First-principles data

At the r²SCAN level, Mn2FePd5 [I4/mmm] shows a states at the Fermi level of 0.56 per eV per atom.
At the r²SCAN level, YPd6In [P4/mmm] shows a states at the Fermi level of 0.64 per eV per atom.